Simulation summary

According to r2SCAN, HfTiO4 (space group Pmmm) (-0.75% uniaxial strain along [010]) has a mh* (harmonic average over directions) of 2.082 m_0, an energy difference ΔE with respect to the unstrained lattice of 0.942 meV/atom and a uniaxial stress (+ tensile, − compressive) of -3.240 GPa.

According to PBE+D3, monoclinic silica (SiO2) (space group #9) (-4.5% strain applied along the [100] axis) (remark: doubtful) has a mh* (harmonic average over directions) of 3.443 m_0.

According to PBEsol+D3, Hg2Ge2N3Cl3 (space group R3) has a mh* (harmonic average over directions) of 0.881 m_0.

At the r2SCAN level, tetragonal ZnGaAlSe4 (space group #82) shows a mh* (harmonic average over directions) of 0.405 m_0.

At the GFN1-xTB (tight binding) level, trigonal ordered WS1.75Se0.25 (space group #156) (-2% strain applied along the [11-20] axis) (remark: doubtful: it relaxed to a cell whose proportions differ from the given one's by over 8%) shows a mh* (harmonic average over directions) of 0.801 m_0, an energy difference ΔE with respect to the unstrained lattice of 4.463 meV/atom and a uniaxial stress (+ tensile, − compressive) of -4.260 GPa.

At the BLYP level, h-boron nitride (space group #194) (biaxially strained by +2% in the (0001) plane) (remark: doubtful) shows a mh* (harmonic average over directions) of 0.999 m_0.

At the PBE level, monoclinic ordered Sn0.5Si0.5O2 (space group #5) (+1.5% strain applied along the [010] axis) (remark: doubtful) shows a mh* (harmonic average over directions) of 1.891 m_0.

At the revPBE level, tetragonal CaPbS2 (space group #123) shows a mh* (harmonic average over directions) of 0.148 m_0.

At the rev-vdW-DF2 level, monoclinic ordered GeS0.375Se0.5Te0.125 (space group #6) (strained +3% in shear between [001] and [010]) shows a mh* (harmonic average over directions) of 0.467 m_0, an energy difference ΔE with respect to the unstrained lattice of 0.829 meV/atom and a shearing stress of 0.371 GPa.

According to PBEsol, monoclinic Ti3SiO8 (space group #5) (remark: doubtful) has a mh* (harmonic average over directions) of 1.489 m_0.

According to AM05+U, cubic Ag3NbS4 (space group #215) has a mh* (harmonic average over directions) of 0.735 m_0, a Voigt–Reuss–Hill shear modulus of 15.11 GPa, an isotropic Young's modulus in the Voigt–Reuss–Hill (VRH) scheme of 38.48 GPa, a C11 of 63.61 GPa and a C12 of 10.59 GPa.

At the PBEsol level, rhombohedral TiSiC2 (space group #160) (biaxially strained by +1% in the (0001) plane) shows a mh* (harmonic average over directions) of 1.368 m_0, an energy difference ΔE with respect to the unstrained lattice of 2.823 meV/atom and an average in-plane stress (tensile positive) of 3.899 GPa.

At the PBEsol+D3(BJ) level, tetragonal Li2CdSiS4 (space group #82) shows a mh* (harmonic average over directions) of 1.258 m_0.

According to mBJ, trigonal MgZn2S3 (space group #156) has a mh* (harmonic average over directions) of 0.795 m_0.

According to WC, rhombohedral LuInScAlO6 (space group #146) has a mh* (harmonic average over directions) of 1.931 m_0.

According to PBEsol, orthorhombic Li2CdSnS4 (space group #31) (biaxially strained by +3.6% in the (001) plane) has a mh* (harmonic average over directions) of 0.559 m_0, an energy difference ΔE with respect to the unstrained lattice of 12.33 meV/atom and an average in-plane stress (tensile positive) of 2.335 GPa.

At the PBEsol level, monoclinic cesium tetrachloromercurate (Cs2HgCl4) (space group #4) (+1.6% biaxial strain parallel to (010), zero out-of-plane strain) (remark: doubtful) shows a mh* (harmonic average over directions) of 1.458 m_0.

According to PBEsol, monoclinic ordered Hf0.25Zr0.5Ti0.25O2 (space group #6) (-0.5% strain applied along the [001] axis) has a mh* (harmonic average over directions) of 2.529 m_0, an energy difference ΔE with respect to the unstrained lattice of 0.078 meV/atom and a uniaxial stress (+ tensile, − compressive) of -0.196 GPa.

According to PBE, orthorhombic bismuth tantalate (BiTaO4) (space group #36) (+1.5% strain applied along the [100] axis) has a mh* (harmonic average over directions) of 1.372 m_0, an energy difference ΔE with respect to the unstrained lattice of 3.058 meV/atom and a uniaxial stress (+ tensile, − compressive) of 4.569 GPa.

At the PBEsol level, Mg5ZnO6 (space group Cmmm) (at 5 GPa) shows a mh* (harmonic average over directions) of 0.809 m_0.

At the PBE level, orthorhombic Pb3ZrHf2O9 (space group #35) shows a mh* (harmonic average over directions) of 0.627 m_0.

According to PBE, an ultrathin sheet of platinum disulfide (PtS2) (remark: doubtful) has a mh* (harmonic average over directions) of 0.811 m_0.

According to r2SCAN+D3(BJ), tetragonal MgPbO2 (space group #99) (remark: doubtful) has a mh* (harmonic average over directions) of 0.995 m_0.

According to r2SCAN, tetragonal ordered Zr0.25Ti0.75O2 (space group #115) (biaxially strained by -3.6% in the (110) plane) (remark: doubtful) has a mh* (harmonic average over directions) of 1.807 m_0.